Calculated properties

With DFT-r2SCAN, we obtain for cubic K2Sn2W3O12 in #199 a formation energy of -2.13 eV per atom.

Calculations on cubic Ti6Ta2C7 in #225 with DFT-r2SCAN yield a formation energy of -0.94 eV per atom.

With HSE06+D3, we obtain for Ba2ZnGaPO3 in P4/nmm a formation energy of -2.04 eV per atom.

With DFT-HSE06, we obtain for triclinic Al8V7O24(PO4) in #1 a formation energy of -2.77 eV per atom.